When an O atom (bonded to 3 Ga; 3.16 Å from the defect) at an O vacancy holding two H (charge +2; as one H on metal and a hydroxyl; the missing O was bonded to 2 In and 1 Zn; nearest metals In at 2.1 Å, Zn at 2.1 Å, In at 2.2 Å, Ga at 2.9 Å and Zn at 3.4 Å) in InGaZnO<sub>4</sub> (amorphous, quench rate = 3 K/ps) is calculated with DFT (r2SCAN) (remark: not checked against measurements; a learned potential made the glass; without the cell's charged background, about 0.2 eV higher per unit of positive charge; with the core hole its sign may differ), the initial-state O 1s core-level binding energy shift relative to the O average in the defect-free film is 1.17 eV and the initial-state O 1s core-level binding energy shift relative to the same atom in the defect-free structure is 0.17 eV.